First-principles data

DFT (LDA) gives YGe2SbTe5 (P3m1) (at 1 GPa) a directional harmonic mean hole mass ⟨1/mh*⟩⁻¹ of 0.124 m_0.